Computed values

Calculations on Bi1 O8 Sb1 V2 (I-4, tetragonal) with TM (remark: doubtful: the cell and its end members may not have kept one structure) yield a BiVO4–SbVO4 mixing energy (I41/a endmembers as reference) of 3.561 meV/atom.